First-principles data

- NaLiZnSe2 [P3m1]: HSE06 hybrid DFT computed band-gap energy 2.2 eV
- Cd1 Sn4 Te5 [P3m1, no. 156]: r2SCAN+rVV10 (remark: without LO-TO splitting) ω$_{max}$(Γ) 166 cm-1
- C1 Sb1 Sc2 [P6$_{3}$/mmc, no. 194]: DFT (PBEsol) full-QHA α$_{V}$/3 at 300 K (PBEsol) 16.2 ppm/°C, PBEsol share of the thermal expansion from γ > 0 modes offset by γ < 0 modes at 300 K 0.0 %
- K1 S2 Sc1 [R-3m, no. 166]: r2SCAN+rVV10 frequency of the lowest Γ-point optical mode 123 cm-1, highest zone-centre vibrational frequency including the LO shift 380 cm-1
- Be1 F4 Hg1 [I4$_{1}$/a, no. 88]: r2SCAN meta-GGA mean atomic volume 11 Å³/atom
- TaWS4 [Pm]: rev-vdW-DF2 ΔE$_{f}$ -1.0 eV atom⁻¹
- Ho1 K1 S2 [R-3m, no. 166]: r2SCAN+rVV10 (remark: 4f moments left out) magnetization M 0.0 μ_B/atom
- Cu2 P1 [Fm-3m, no. 225]: r2SCAN meta-GGA twice the first moment of the Eliashberg function α²F(ω) in r2SCAN 178 meV², logarithmic average phonon frequency ω$_{log}$ 19.1 meV
- B2 O6 S1 [C2, no. 5]: r2SCAN+rVV10 wavenumber of the softest optical phonon 135 cm-1, highest zone-centre vibrational frequency including the LO shift 1485 cm-1, total width Δω of the hyperbolic spectral ranges 919 cm-1, wavenumber of the lowest infrared-active vibration 135 cm-1
- H1 La1 Si1 [Cmcm, no. 63]: r2SCAN meta-GGA intrinsic resistivity at 300 K 34 μΩ-cm
- rubidium azide [Immm, no. 71]: r2SCAN+rVV10 ΔE$_{f}$ -0.2 eV atom⁻¹ [measured: RbN3 (I4/mcm): formation enthalpy -0.29 kJ/mol]
- Cs1 F2 O6 Rb1 W2 [P1, no. 1]: PET-MAD, harmonic, on a structure that the potential relaxed and DFT didn't lowest Γ-point optical phonon frequency from a machine-learned potential (negative if imaginary) 49 cm-1, maximum phonon frequency at Γ from a machine-learned interatomic potential (no NAC) 924 cm-1, phonon ω$_{min}$ over cell-doubling q (ML potential, < 0 if imaginary) -27 cm-1, imaginary soft-mode frequency from an ML potential (most negative value, 0 if none) -27 cm-1, MLIP maximum phonon frequency 977 cm-1